Relaxed structures from a DFT study of one impact of a neutral 15 eV Ar atom on a rearranged form of bare β-Si3N4(0001); incident along the normal, on a line that passes 1.78 Å from N 0.8 Å below the top and 0.46 Å from Si 1.9 Å below the top

They can include metastable forms, forms that only their symmetry keeps from distorting, and reference structures, such as a clean host or a free molecule. Many lattices were held, and may come from another functional. Learned potentials proposed many of the starting structures, and made any amorphous part.

A slab (18 H, 60 N and 45 Si atoms), relaxed in r2SCAN with the first 60 atoms held:
123
Lattice="-6.5791 11.3953 0 -13.1581 0 0 0 0 21.5" pbc="T T F"
H -2.251 0.976 2
H -6.299 1.361 2
H -11.187 1.461 2
H -8.83 4.775 2
H -12.878 5.159 2
H -4.608 5.26 2
H -15.409 8.573 2
H -6.299 8.957 2
H -11.187 9.058 2
H -8.612 1.866 2.36
H -13.816 2.727 2.36
H -3.89 3.005 2.359
H -15.191 5.664 2.36
H -7.236 6.525 2.36
H -10.469 6.803 2.359
H -8.612 9.463 2.36
H -13.816 10.323 2.36
H -17.048 10.602 2.359
N -4.386 0 3.197
Si -2.672 0.212 3.197
Si -5.427 1.379 3.197
Si -11.638 2.207 3.197
N -13.362 2.392 3.197
N -8.549 2.426 3.197
N -4.406 2.779 3.197
N -10.965 3.798 3.197
Si -9.251 4.011 3.197
Si -12.006 5.177 3.197
Si -5.059 6.006 3.197
N -15.128 6.225 3.197
N -6.782 6.191 3.197
N -10.985 6.577 3.197
N -4.386 7.597 3.197
Si -15.83 7.809 3.197
Si -5.427 8.975 3.197
Si -11.638 9.804 3.197
N -13.362 9.989 3.197
N -8.549 10.023 3.197
N -17.564 10.375 3.197
N -8.772 0 4.649
N -2.173 1.02 4.649
N -11.188 1.372 4.649
N -6.376 1.406 4.649
Si -8.099 1.591 4.649
Si -14.31 2.42 4.649
Si -3.908 3.586 4.649
N -2.193 3.799 4.649
N -8.752 4.818 4.649
N -12.955 5.205 4.649
N -4.609 5.171 4.649
Si -14.678 5.389 4.649
Si -7.731 6.218 4.649
Si -10.487 7.384 4.649
N -8.772 7.597 4.649
N -15.331 8.617 4.649
N -11.188 8.969 4.649
N -6.376 9.003 4.649
Si -8.099 9.188 4.649
Si -14.31 10.017 4.649
Si -17.066 11.183 4.649
Si -2.661 0.203 6.067
Si -5.349 1.313 6.068
Si -11.718 2.178 6.115
N -8.423 2.447 6.147
N -13.408 2.495 6.106
N -4.385 2.77 6.103
N -10.926 3.706 6.091
Si -9.24 4.001 6.067
Si -11.928 5.111 6.068
Si -5.139 5.978 6.114
N -15.002 6.245 6.147
N -6.828 6.296 6.106
N -10.965 6.569 6.103
N -4.346 7.505 6.091
Si -15.819 7.801 6.067
Si -5.349 8.909 6.068
Si -11.718 9.776 6.115
N -8.421 10.044 6.146
N -13.407 10.093 6.106
N -17.543 10.367 6.103
N -10.926 11.303 6.091
N -2.393 1.3 7.321
N -8.972 5.099 7.32
N -15.551 8.898 7.321
N -11.549 1.212 7.516
N -4.969 5.011 7.515
N -11.549 8.809 7.516
N -6.16 1.127 7.627
Si -7.83 1.724 7.648
Si -14.367 2.529 7.568
Si -3.887 3.677 7.576
N -12.74 4.924 7.626
Si -14.41 5.522 7.648
Si -7.787 6.328 7.567
Si -10.466 7.475 7.577
N -6.16 8.722 7.626
Si -7.83 9.32 7.648
Si -14.366 10.127 7.568
Si -17.045 11.274 7.576
N -8.744 0.203 7.795
N -15.323 4.001 7.795
N -8.744 7.799 7.794
Si -12.748 0.404 8.609
Si -6.169 4.205 8.608
Si -12.748 8 8.609
N -7.643 3.063 8.729
N -14.223 6.86 8.73
N -7.644 10.658 8.73
Si -4.91 1.399 8.844
Si -11.488 5.195 8.843
Si -18.067 8.994 8.843
Si -2.178 0.599 8.894
Si -8.756 4.399 8.894
Si -15.335 8.198 8.895
N -13.823 1.708 9.043
N -4.828 3.09 8.976
N -7.244 5.509 9.043
N -11.407 6.885 8.975
N -13.822 9.306 9.043
N -17.986 10.685 8.975
N -3.741 0.481 9.506
N -10.319 4.278 9.506
N -16.898 8.078 9.507
